First-principles data

crystal & symmetry & theory & remark & S-wave velocity of the polycrystalline material [km/s] & θD^el [K] \\
\hline
Mg3Ta2TiOs6 & Cmmm & r²SCAN & - & 2.592 & 347.2 \\
Ti2ZrCoRh2 & I4mm & MACE-MPA-0 (machine-learned potential) & - & 2.114 & 285.9 \\
Rh3NiGa2 & P-3m1 & PBEsol & - & 2.578 & 367.5 \\
Hf8Zr3TiN4 & C2/m & PET-MAD-S 1.6 (machine-learned potential) & - & 2.471 & 317.7 \\
Sm3YRh4 & Im-3m & PET-OMat-S (machine-learned potential) & - & 1.874 & 226.8 \\
Al3GaS2Se4 & P1 & PET-MAD-S 1.6 (machine-learned potential) & - & 2.470 & 281.0 \\
SrCaAuAl & Amm2 & PBEsol & - & 1.624 & 178.0 \\
BaCa2La3Ge3Sn3 & C2 & SevenNet-0 (machine-learned potential) & - & 1.610 & 172.6 \\
Mg3SnSTeSe2 & Cm & PET-MAD-S 1.6 (machine-learned potential) & - & 2.512 & 291.5 \\
Ba4MgCd3 & Im-3m & BEEF-vdW & - & 1.561 & 150.9 \\
Nb2CrMo3 & R-3m & PET-OMat-S (machine-learned potential) & - & 2.195 & 291.0 \\
Mo2Co3NiSi6 & Pm & MACE-MPA-0 (machine-learned potential) & - & 3.369 & 469.1 \\
Ba2SnSiGe2 & Pc & PET-OMat-S (machine-learned potential) & - & 2.091 & 222.4 \\
Cd4SeTeS2 & Amm2 & PET-OMAD-S (machine-learned potential) & - & 1.673 & 185.3 \\
Cu5AgAl9 & C2 & PET-OMAD-S (machine-learned potential) & - & 2.732 & 376.3 \\
CsRbFeH4 & I-4m2 & MACE-MPA-0 (machine-learned potential) & - & 1.369 & 160.5 \\
Cs2CdGeSO3 & P1 & MACE-MPA-0 (machine-learned potential) & - & 1.676 & 195.1 \\
Y2Sc4AlIn3N10 & C2 & SevenNet-0 (machine-learned potential) & - & 3.738 & 537.4 \\
Tl3AsSeS2 & Cm & PBEsol & - & 1.134 & 127.0 \\
Y8RuIrSe6 & Immm & PET-MAD-S 1.6 (machine-learned potential) & - & 2.261 & 257.8 \\
TiPt2Al4 & R-3m & PBEsol & - & 2.869 & 382.1 \\
NbV3Rh4In2 & Amm2 & PBEsol & - & 2.528 & 342.7 \\
SnSbO2Cl & Cmcm & PBEsol & - & 2.224 & 284.6 \\
Mn2Fe3Pd3Ni2 & P4mm & PBEsol & not the ground state & 2.853 & 407.7 \\